| crystal | space group | system | functional | remark | enthalpy of formation [eV per atom] |
|---|---|---|---|---|---|
| NbSSe | #187 | P-6m2 order with 35% unlike pairs | DFT-LDA | doubtful: it includes the strain energy of another functional's geometry | -1.07 |
| FeTlO3 | #167 | spins ferromagnetic | LAK | doubtful: it includes the strain energy of another functional's geometry | -1.20 |